tetragonal gallium antimonate (GaSbO4) (I41md), temperature: 600 K by r2SCAN => ω at 50% κ_ph accumulation 97 cm⁻¹, ω at 90% κ_ph accumulation 230 cm⁻¹
Zr3Si (P42/n), at 600 K by r2SCAN => ω at 50% κ_ph accumulation 59 cm⁻¹, ω at 90% κ_ph accumulation 104 cm⁻¹
orthorhombic GaVO3 (Cmcm), temperature: 300 K by r2SCAN+U => ω at 50% κ_ph accumulation 109 cm⁻¹, ω at 90% κ_ph accumulation 261 cm⁻¹
HfFeIrGa (F-43m), at 600 K by r2SCAN => ω at 50% κ_ph accumulation 78 cm⁻¹, ω at 90% κ_ph accumulation 167 cm⁻¹
hexagonal Mn2Ge (P63/mmc), temperature: 600 K by r2SCAN => ω at 50% κ_ph accumulation 99 cm⁻¹, ω at 90% κ_ph accumulation 196 cm⁻¹
orthorhombic LiSrBi (Pnma), temperature: 600 K by r2SCAN+rVV10 => ω at 50% κ_ph accumulation 42 cm⁻¹, ω at 90% κ_ph accumulation 73 cm⁻¹
CoSnO3 (R-3), at 300 K by r2SCAN+U => ω at 50% κ_ph accumulation 62 cm⁻¹, ω at 90% κ_ph accumulation 182 cm⁻¹
orthorhombic CaRu2O6 (Pnma), temperature: 600 K by r2SCAN => ω at 50% κ_ph accumulation 81 cm⁻¹, ω at 90% κ_ph accumulation 241 cm⁻¹
LaBiO3 (R-3), at 300 K by r2SCAN => ω at 50% κ_ph accumulation 41 cm⁻¹, ω at 90% κ_ph accumulation 268 cm⁻¹
hexagonal Ba3Te2O9 (P63/mmc), temperature: 300 K by r2SCAN => ω at 50% κ_ph accumulation 52 cm⁻¹, ω at 90% κ_ph accumulation 318 cm⁻¹
cubic SrCaAuAs (F-43m), temperature: 300 K by r2SCAN+rVV10 => ω at 50% κ_ph accumulation 36 cm⁻¹, ω at 90% κ_ph accumulation 154 cm⁻¹
HgGa4As4Se (R3m), at 300 K by r2SCAN+rVV10 => ω at 50% κ_ph accumulation 79 cm⁻¹, ω at 90% κ_ph accumulation 141 cm⁻¹